Calculated properties

compound & symmetry & system & method & remark & result \\
\hline
V$_2$MoAu & No. 129 & - & MACE-MPA-0 (machine-learned potential) & - & volume 15 Å³ per atom \\
CsRbLi$_4$As$_2$ & No. 25 & - & DFT (PBEsol) & doubtful & mean electronic relative permittivity 6.437; long-wavelength refractive index (mean over directions) 2.537 \\
Cd$_4$SO$_3$ & No. 215 & - & PET-OMat-S (machine-learned potential) & - & transverse speed of sound in a polycrystal 1.707 km/s; elastic Debye temperature 215.5 K \\
Ba$_2$RuRhSn$_2$ & No. 115 & on the lattice of Ba2RuRhGe2 & HSE06 hybrid DFT & doubtful: it relaxed to a cell whose proportions differ from the given one's by over 8% & theoretical band gap 0.0 eV \\